DFT results

We ran r2SCAN on Ca2(CO3)F2 in Pbcn and found that its volumetric lattice heat capacity C_V/V at 298 K from r2SCAN harmonic phonons is 2.58 MJ/(m³·K).